Task: estimate the transition-state theory on HSE06-D3(BJ)//r2SCAN+rVV10 (no better than guessing on published processes) result for the initial uptake of bis(cyclopentadienyl)dimethylhafnium with no inhibitor on Mo native oxide (a-MoO3 model, OH density 4.1 nm⁻²) versus a-SiO2 (OH density 4.1 nm⁻²) (under 10 Pa of precursor) (remark: r2SCAN+rVV10 missed its lab check on sticking probabilities; first steps on ideal surfaces, not a film's selectivity; one patch of a glass that a learned potential made; the slab has a lower form; this approach missed its lab check on selectivity; uptake on oxidised Mo may be too high).
Answer: decimal log of the ratio of uptake rates on oxidized Mo and on SiO2 at 150 °C 0.0, decimal log of the ratio of uptake rates on oxidized Mo and on SiO2 at 250 °C 0.0 and decimal log of the ratio of uptake rates on oxidized Mo and on SiO2 at 350 °C 0.1